First-principles data

MACE-MPA-0 (machine-learned potential) run on ordered Cu₅Al₀.₅In₀.₅ (space group P6̄2m) finished: ΔE_f = 0.0 eV atom⁻¹